First-principles data

Task: estimate the VASP (PBEsol with hybrid band edges) result for hexagonal 4H-SiC with Al at a doping level of 10^20.1 cm⁻³ (growth conditions: 1600 °C, anion share 1).
Answer: log₁₀ of the hole density in cm⁻³ 17.44, EA − EV 0.354 eV, log10 of the compensating charge concentration in cm⁻³ 18.18 and solute supersaturation Δμ 0.385 eV

Q: What does VASP (PBEsol with hybrid band edges) give for Ga-doped SnSe (10^16.3 cm⁻³) grown at 400 °C with an anion share of 1?
A: The log₁₀ of the hole density in cm⁻³ is 18.56, the EA − EV is 0.114 eV and the solute supersaturation Δμ is 0.0608 eV.

Q: What does HSE06 defect energies with mass action give for WS2, doped with 10^19.3 cm⁻³ Ta, grown at 900 °C with anion share 0?
A: The log₁₀ of the hole density in cm⁻³ is 18.05, the solid solubility as log10(atoms/cm³) is 20.61 and the solute supersaturation Δμ is -0.811 eV.

Q: What does our DFT code (r2SCAN) give for GaAs, doped with 10^18.8 cm⁻³ Be, grown at 600 °C with anion share 0.6?
A: The log₁₀ of the hole density in cm⁻³ is 18.80, the solid solubility as log10(atoms/cm³) is 20.48 and the solute supersaturation Δμ is -0.676 eV.

Task: estimate the VASP (PBEsol with hybrid band edges) result for Ga-doped Ge with a doping level of 10^20 cm⁻³ and a growth temperature of 650 °C.
Answer: log₁₀ of the hole density in cm⁻³ 20.00, EA − EV 0.00817 eV and log10 of the compensating charge concentration in cm⁻³ 12.17

Q: What does our DFT code (r2SCAN) give for Be-doped GaSe (10^17.5 cm⁻³) grown at 900 °C with an anion share of 1?
A: The log₁₀ of the hole density in cm⁻³ is 16.73, the log10 of the compensating charge concentration in cm⁻³ is 14.1 and the solute supersaturation Δμ is -0.279 eV.

Task: estimate the VASP (PBEsol with hybrid band edges) result for zinc-doped GaSb with a dopant concentration of 10^18.2 cm⁻³, annealed at 350 °C after growth at 400 °C, an anion share of 0.4 and a hydrogen partial pressure of 10^−3 bar.
Answer: log₁₀ of the hole density in cm⁻³ 18.20, log10 of the compensating charge concentration in cm⁻³ 12.85, solid solubility as log10(atoms/cm³) 19.90 and solute supersaturation Δμ -0.514 eV

Task: estimate the VASP (PBEsol with hybrid band edges) result for WS2 with 5% MoS2, doped with 10^20.6 cm⁻³ Nb, grown at 1100 °C with anion share 0.87.
Answer: log₁₀ of the hole density in cm⁻³ 20.60 and solute supersaturation Δμ 0.0358 eV

Q: What does HSE (33% exact exchange) defect energies in mass action give for zinc-doped GaAs with a dopant concentration of 10^18.75 cm⁻³, annealed at 350 °C after growth at 550 °C, an anion share of 0.5 and a hydrogen partial pressure of 10^−3.5 bar?
A: The log₁₀ of the hole density in cm⁻³ is 18.75, the log10 of the compensating charge concentration in cm⁻³ is 12.96 and the solute supersaturation Δμ is -0.202 eV.

Task: estimate the VASP (PBEsol with hybrid band edges) result for GeSi alloy (Si fraction: 50%, dopant: B, doping level: 10^19.2/cm³, growth temperature: 900 °C).
Answer: log₁₀ of the hole density in cm⁻³ 19.20, EA − EV 0.0172 eV and solute supersaturation Δμ -0.0442 eV

Task: estimate the VASP (PBEsol) result for P-doped ZnTe (10^20.3 cm⁻³) grown at 1000 °C with an anion share of 1.
Answer: log₁₀ of the hole density in cm⁻³ 20.30, log10 of the compensating charge concentration in cm⁻³ 17.02 and solute supersaturation Δμ 0.331 eV

Q: What does VASP (PBEsol) give for WSe2–40% MoSe2 solid solution with 10^20.7 cm⁻³ Nb doping, grown at 1100 °C (anion share 0.8)?
A: The log₁₀ of the hole density in cm⁻³ is 20.70, the EA − EV is 0.0810 eV, the solid solubility as log10(atoms/cm³) is 21.16 and the solute supersaturation Δμ is -0.329 eV.

Q: What does VASP (PBEsol with hybrid band edges) give for Li-doped CuI (10^18.5 cm⁻³) grown at 291 °C with an anion share of 1?
A: The log₁₀ of the hole density in cm⁻³ is 19.31, the EA − EV is 0.150 eV, the log10 of the compensating charge concentration in cm⁻³ is 17.3, the solid solubility as log10(atoms/cm³) is 21.35 and the solute supersaturation Δμ is -0.319 eV.

Q: What does HSE06 defect energies in mass action give for 4H-SiC, doped with 10^18.4 cm⁻³ Al, grown at 1625 °C with anion share 0.9?
A: The log₁₀ of the hole density in cm⁻³ is 17.34, the log10 of the compensating charge concentration in cm⁻³ is 12.95 and the solute supersaturation Δμ is -0.781 eV.

Q: What does our DFT code (r2SCAN) give for Na-doped SnS (10^19.3 cm⁻³) grown at 650 °C with an anion share of 1?
A: The log₁₀ of the hole density in cm⁻³ is 20.34, the log10 of the compensating charge concentration in cm⁻³ is 14.79, the solid solubility as log10(atoms/cm³) is 20.68 and the solute supersaturation Δμ is -0.383 eV.

Q: What does HSE06 defect energies with mass action give for Nb-doped WSe2 (10^20.7 cm⁻³) grown at 1100 °C with an anion share of 0.6?
A: The log₁₀ of the hole density in cm⁻³ is 20.70, the solid solubility as log10(atoms/cm³) is 21.03 and the solute supersaturation Δμ is -0.228 eV.

Q: What does VASP (PBEsol with hybrid band edges) give for ZnTe–10% ZnSe solid solution with 10^20.3 cm⁻³ P doping, grown at 1000 °C (anion share 0.4)?
A: The log₁₀ of the hole density in cm⁻³ is 20.10, the log10 of the compensating charge concentration in cm⁻³ is 19.77 and the solute supersaturation Δμ is 0.580 eV.

Task: estimate the VASP (PBEsol) result for P-doped ZnTe (10^19 cm⁻³) grown at 700 °C with an anion share of 0.1.
Answer: log₁₀ of the hole density in cm⁻³ 19.00, log10 of the compensating charge concentration in cm⁻³ 13.02, solid solubility as log10(atoms/cm³) 20.05 and solute supersaturation Δμ -0.437 eV